Calculated properties

Ga8TlLi7Te16 (P-4) by r2SCAN => net magnetization 0.00 μB per atom
Ba5Mo3S11 (Aem2) by r2SCAN+rVV10 => net magnetization 0.00 μB per atom
Y2NiCuC2 (I4/mmm) by PBEsol => net magnetization 0.00 μB per atom
MoNiO4 (Cmcm) by r2SCAN+U+rVV10 => net magnetization 0.00 μB per atom
Al2GaFeMn2 (Pmmm) by r2SCAN => net magnetization 0.00 μB per atom
Ti3Mn3AlSi2 (P-62m) by r2SCAN => net magnetization 0.75 μB per atom
In2YBa3O4 (P-42m) by PBEsol => net magnetization 0.00 μB per atom
Mo3KN4 (P-3m1) by r2SCAN => net magnetization 0.00 μB per atom
MnP-type RuP by r2SCAN => net magnetization 0.00 μB per atom
AlGaCaSi (P-3m1) by r2SCAN => net magnetization 0.00 μB per atom
V2SnBr6 (P2/m) by r2SCAN+rVV10 => net magnetization 0.00 μB per atom
IrZr2 (I4/mcm) by r2SCAN => net magnetization 0.00 μB per atom
In23BeAg7MgAs16Se16 (P1) by HSEsol => net magnetization 0.00 μB per atom
Hf5U3C8 (C2/m) by r2SCAN (remark: the magnetic order is undecided) => net magnetization 0.00 μB per atom
GdAlTi15Ge15O48 (R3) by r2SCAN+U+rVV10 (remark: the magnetic order is undecided) => net magnetization 0.09 μB per atom
IrZr3 (P4/mmm) by r2SCAN => net magnetization 0.00 μB per atom